| Formula | Case | Functional | Remark | Result |
|---|---|---|---|---|
| CH$_3$OH* → CH$_3$O* + H* on Rh(211) already carrying 9.4 × 10¹⁴ CO/cm² | 1.07 nm² cell | r2SCAN+rVV10//rev-vdW-DF2 | not checked against measurements; the slab's lower magnetic state isn't used | reaction energy with each species adsorbed separately 0.23 eV |
| the reaction HCHO* → HCO* + H* on Ir(111) precovered with 7.8 CO per nm² | 1.03 nm² cell | RPBE//rev-vdW-DF2 | not checked against measurements; the layer rearranges into a higher form than its reference, and a lower one may exist | reaction energy with each species adsorbed separately -0.52 eV |
| splitting of SiH$_2$SiH* into SiH$_2$* + SiH* on the mixed cobalt/silicon-terminated CoSi$_2$(110) surface | - | r2SCAN+rVV10//rev-vdW-DF2 | not checked against measurements | reaction energy with each species adsorbed separately -0.08 eV |
| *Hf(NH₂)F₄ → *Hf(NH)F₄ + *H on the Hf/N-terminated HfN(100) facet | - | optB88-vdW//rev-vdW-DF2 | this method puts whole depositions too far uphill | reaction energy with each species adsorbed separately -0.45 eV |
| CHCHC* → CHC* + CH* on Al-terminated Ni$_2$Al$_3$(10$\bar{1}$1) | - | optB88-vdW//rev-vdW-DF2 | not checked against measurements | reaction energy with each species adsorbed separately -0.36 eV |
| HCOOH* → COOH* + H* on Ru(0001) already carrying 2.0 × 10¹⁴ CH$_2$CHCHCH$_2$/cm² | 1.02 nm² cell | optB88-vdW//rev-vdW-DF2 | not checked against measurements | reaction energy with each species adsorbed separately -0.78 eV |
| reaction Ni(CH3CH(CH2)CH3)(tmeda)Cl* + H* → Ni(tmeda)Cl* + CH3CH(CH3)CH3* on Al-terminated NiAl(100) | tmeda: tetramethylethylenediamine | optB88-vdW//rev-vdW-DF2 | this method puts whole depositions too far uphill | reaction energy with each species adsorbed separately -2.59 eV |
| amorphous SiO2 with 4.1 OH per nm² | reaction O-H* + O-Al(OH)2* → (O)2Al(OH)* + H2O (condensation; following O-H* + AlMe3 → O-AlMe2* + CH4 and then O-AlMe2* + H2O → O-AlMe(OH)* + CH4 and then O-AlMe(OH)* + H2O → O-Al(OH)2* + CH4; the grafted Al is bonded to one O and one OH of the surface), 1.45 nm² cell | r2SCAN+rVV10 | not checked against measurements; one patch of a glass that a learned potential made | E(separated products) − E(initial state) 1.59 eV; ΔE$_{rxn}$,sep at the best site found 1.29 eV; ΔE$_r$ to the adsorbed state, before desorption 0.00 eV; desorption energy of the gas-phase product 1.59 eV |